## Zn₂Ag₂GeSiTe₆ in P2₁, monoclinic
r2SCAN meta-GGA results
calculated density: 5.41 g cm⁻³
ΔE vs. competing phases: 45 meV atom⁻¹
E_coh per atom: 2.79 eV/atom

## Li2PdAg in Fm-3m
r2SCAN meta-GGA results
calculated density: 6.76 g cm⁻³
ΔE vs. competing phases: -3 meV atom⁻¹
E_coh per atom: 2.82 eV/atom
D(EF): 0.25 per eV per atom

## Nb₁₄Ta₆Bi₄O₁₃ in P4/mmm, tetragonal
r2SCAN meta-GGA results
calculated density: 10.19 g cm⁻³
E_coh per atom: 6.43 eV/atom
D(EF): 0.391 per eV per atom

## MnB₄ in Pnnm, orthorhombic
r2SCAN meta-GGA results
calculated density: 4.53 g cm⁻³
ΔE vs. competing phases: -34 meV atom⁻¹
E_coh per atom: 5.83 eV/atom
D(EF): 0.05 per eV per atom
measured: MnB4 (C2/m): density = 4.45 g/cm³ (X-ray density)

## PdCu₂O₄ in Imma, orthorhombic
r2SCAN+U results
calculated density: 6.59 g cm⁻³
ΔE vs. competing phases: 40 meV atom⁻¹

## Zn₅MgAs₄ in Fddd, orthorhombic, spin-unpolarized
r2SCAN+rVV10 results
calculated density: 5.25 g cm⁻³
E_coh per atom: 2.54 eV/atom

## tetragonal InTlSe₂ in I4/mcm, tetragonal
r2SCAN+rVV10 results
calculated density: 7.11 g cm⁻³
ΔE vs. competing phases: -41 meV atom⁻¹
E_coh per atom: 3.27 eV/atom
measured: density = 7.18 g/cm³ (tetragonal, single crystal, 293 K)

## ε-SnAg₃ in Pmmn, orthorhombic
r2SCAN+rVV10 results
calculated density: 9.95 g cm⁻³
ΔE vs. competing phases: -1 meV atom⁻¹
E_coh per atom: 3.24 eV/atom
D(EF): 0.26 per eV per atom
measured: density = 9.83 g/cm³ (aged filings)

## TiAlGaO₅ in Amm2, orthorhombic
r2SCAN meta-GGA results
calculated density: 4.39 g cm⁻³
ΔE vs. competing phases: 41 meV atom⁻¹
E_coh per atom: 6.06 eV/atom

## Al₃Os₃Ge₂ in P4/mmm, tetragonal
r2SCAN meta-GGA results
calculated density: 11.83 g cm⁻³
E_coh per atom: 5.65 eV/atom
D(EF): 0.135 per eV per atom

## Ga₃InSb₄ in I4̄2m, tetragonal
r2SCAN meta-GGA results
calculated density: 5.55 g cm⁻³
ΔE vs. competing phases: 9 meV atom⁻¹
E_coh per atom: 2.87 eV/atom

## K2LiVO4 in Pbca
r2SCAN meta-GGA results
calculated density: 2.50 g cm⁻³
E_coh per atom: 4.81 eV/atom

## Ni3Sn in Fm-3m
r2SCAN meta-GGA results
calculated density: 9.71 g cm⁻³
ΔE vs. competing phases: 56 meV atom⁻¹
E_coh per atom: 4.38 eV/atom
D(EF): 0.65 per eV per atom

## Tm₃S₂ in R3̄m, rhombohedral
r2SCAN meta-GGA results
calculated density: 8.37 g cm⁻³
D(EF): 0.52 per eV per atom

## β-PbO2 in P42/mnm
r2SCAN meta-GGA results
calculated density: 9.35 g cm⁻³
ΔE vs. competing phases: -38 meV atom⁻¹
E_coh per atom: 3.76 eV/atom
D(EF): 0.05 per eV per atom
measured: density = 9.38 g/cm³ (given as specific gravity), cohesive energy = 232.3 kcal/mol (rutile)

## Zn₂HfCN₄ in P3̄m1, trigonal
r2SCAN meta-GGA results
calculated density: 6.41 g cm⁻³
E_coh per atom: 5.07 eV/atom

## Ni4GaO8 in I-4m2
r2SCAN meta-GGA results
calculated density: 5.51 g cm⁻³
E_coh per atom: 4.56 eV/atom
D(EF): 0.36 per eV per atom

## K3TaNb2(BO3)6 in P-1
r2SCAN meta-GGA results
calculated density: 3.70 g cm⁻³
ΔE vs. competing phases: 18 meV atom⁻¹
E_coh per atom: 6.43 eV/atom

## GeS in C2/m, monoclinic
r2SCAN+rVV10 results
calculated density: 3.55 g cm⁻³
ΔE vs. competing phases: 72 meV atom⁻¹
E_coh per atom: 3.80 eV/atom
D(EF): 0.03 per eV per atom
measured: GeS (Pnma): cohesive energy = 715 kJ/mol (heats of formation); GeS (amorphous): density = 3.31 g/cm³ (red-brown form, specific gravity)

## CaPt3O7 in R-3
r2SCAN meta-GGA results
calculated density: 7.82 g cm⁻³
E_coh per atom: 4.64 eV/atom

## Ti₆Sc₂Li₅C₃ in R3̄m, rhombohedral
DFT (PBEsol) results
calculated density: 2.82 g cm⁻³
ΔE vs. competing phases: 36 meV atom⁻¹
D(EF): 0.75 per eV per atom

## 3R-ScAgO₂
r2SCAN meta-GGA results
calculated density: 5.57 g cm⁻³
ΔE vs. competing phases: -31 meV atom⁻¹
E_coh per atom: 5.63 eV/atom

## SiO₄Se in Pnma, orthorhombic
r2SCAN+rVV10 results
calculated density: 3.23 g cm⁻³
ΔE vs. competing phases: 79 meV atom⁻¹
E_coh per atom: 4.95 eV/atom

## NaGdTi2O6 in Cmc21
r2SCAN meta-GGA results
calculated density: 5.39 g cm⁻³
ΔE vs. competing phases: 39 meV atom⁻¹
E_coh per atom: 6.43 eV/atom